Calculated properties

r²SCAN predicts that SnGaPd$_6$Sr$_2$ [C2/m, #12] has an unscreened Drude plasma frequency ħω_p of 3.51 eV, a smallest principal value of unscreened ħω_p of 3.11 eV, a lowest plasmon energy of 9.05 eV, a solar-weighted absorptance of an optically thick sample of 44 %, a luminous transmittance of a 10 nm thick film of 26 % and a spectral width of the hyperbolic regime of 0.00 eV.
r²SCAN gives La4Zn2O [I4/mmm] an unscreened Drude plasma frequency ħω_p of 2.43 eV, a lowest plasmon energy of 11.70 eV, a LSPR quality factor −ε′/ε″ (λ = 633 nm) of 0.01, a solar-weighted absorptance of an optically thick sample of 42 %, a luminous transmittance of a 10 nm thick film of 23 % and a spectral width of the hyperbolic regime of 0.00 eV.